A pair made of a B monovacancy and substitutional Si on the B site in hexagonal boron nitride (at the measured lattice, charge -1, spin 1/2, about C1 symmetry, nucleus: B with 3 N at 1.40 to 1.47 Å, 1.4 Å from the atom with the most spin) was studied in HSE06 hybrid DFT (remark: in a test radical the isotropic part was over 25% off the all-electron value), where its principal ¹¹B hyperfine value (smallest in size) equals 0.95 MHz, its principal ¹¹B hyperfine value (middle in size) equals -11.6 MHz, its principal ¹¹B hyperfine value (largest in size) equals -15.5 MHz and its core-polarization part of the isotropic ¹¹B hyperfine coupling equals 1.82 MHz.
A pair made of substitutional Zr on the Al site and substitutional B on the Al site in aluminium nitride (charge 0, spin 1/2, about C1 symmetry, nucleus: B with 4 N at 1.59 to 1.72 Å, part of the defect, 3.15 Å from the atom with the most spin) was studied in HSE06 hybrid DFT (remark: in a test radical the isotropic part was over 25% off the all-electron value), where its principal ¹¹B hyperfine value (smallest in size) equals 30.3 MHz, its principal ¹¹B hyperfine value (middle in size) equals 30.7 MHz, its principal ¹¹B hyperfine value (largest in size) equals 36.3 MHz and its core-polarization part of the isotropic ¹¹B hyperfine coupling equals -1.30 MHz.
Within HSE06 hybrid DFT, a pair made of substitutional Ti on the Hf site and substitutional B on the Si site in tetragonal hafnium orthosilicate (space group I4<sub>1</sub>/amd, No. 141) (charge 0, spin 1/2, about Cs symmetry, nucleus: B with 3 O at 1.40 Å, part of the defect, 2.27 Å from the atom with the most spin) (remark: a lower, rearranged state exists; in a test radical the isotropic part was over 25% off the all-electron value) is found to have a principal ¹¹B hyperfine value (smallest in size) of -1.80 MHz, a principal ¹¹B hyperfine value (middle in size) of -2.10 MHz, a principal ¹¹B hyperfine value (largest in size) of 2.87 MHz and a core-polarization part of the isotropic ¹¹B hyperfine coupling of 0.12 MHz.